First-principles data

Crystal & Symmetry & System & Theory & Remark & Result \\
\hline
intermetallic MnFePtNi & Pmmm & - & r2SCAN+rVV10 & doubtful: it includes the strain energy of another functional's geometry & formation energy -0.31 eV atom⁻¹ \\
TaWC2 (tantalum tungsten carbide) & P4/mmm & under biaxial strain of +1.2% in the (001) plane & DFT-PBE & - & mean density of states in a window of roughly ±0.2 eV centred on EF 0.398 states/eV per atom; mean carrier speed at the Fermi energy 8.477 10⁵ m/s; average in-plane stress (σxx + σyy)/2 (tensile > 0) 9.711 GPa \\